Computed values

We ran PET-OMat-S (machine-learned potential) on ScBi2AlGaN5 [Cm] and found that its GH is 32.61 GPa, its VRH-averaged elastic modulus E is 88.90 GPa, its Poisson's ratio νH in the Hill approximation is 0.363, its longitudinal acoustic velocity (polycrystalline average) is 4.689 km/s, its aggregate shear-wave velocity VS is 2.174 km/s and its θD^el is 294.6 K.
We ran r²SCAN on U2W [I4/mmm, tetragonal] and found that its heat of formation is 0.25 eV per atom.